Computed values

Compound & Case & Functional & Remark & C 1s binding energy (referenced to the vacuum level of the adsorbate-free surface, calibrated to one measured line) [eV] \\
\hline
α-cristobalite SiO2(101) with 2.4 OSiMe3 and 2.4 OH per nm² & C atom (in a molecule with no bond to the surface; bonded to 2 H and 2 C; one of 2 alike) of intact adsorbed butanal, coverage 0.61 per nm² & r²SCAN ΔSCF on r²SCAN+rVV10 geometries & its lab check passed, but had no case like this; one of several forms of this termination; at best metastable, as a reacted form is lower & 290.12 \\
bare Ge(100) p(2×2) surface with tilted dimers & C atom (bonded to H and 2 C; one of 2 alike) of intact adsorbed thiophene, coverage 0.78 per nm² & r²SCAN ΔSCF on r²SCAN+rVV10 geometries & its lab check passed, but had no case like this; less sure, as electrons probably drifted into a level that the hole pulls down & 288.97 \\
hydroxylated monoclinic HfO2(-111), with 2.3 terminal OH and 2.3 bridging OH per nm² & C atom (bonded to O and Ru; one of 2 alike) of intact adsorbed RuCpEt(CO)2, coverage 0.76 per nm² & HSE06 ΔSCF on r²SCAN+rVV10 geometries & its lab check passed, but had no case like this & 293.12 \\
hydroxylated α-Al$_{2}$O$_{3}$(1-102) substrate with 4.1 × 10¹⁴ terminal and 4.1 × 10¹⁴ bridging OH groups per cm² & C atom (in C2H6Al; bonded to 3 H and Al, and to Al of the surface) of reacted AlMe3 (split into C2H6Al (on Al and O) and CH3 (on Al)), coverage 0.82 per nm² & PBEsol ΔSCF on r²SCAN+rVV10 geometries & its lab check passed, but had no case like this; other products may be lower & 288.83 \\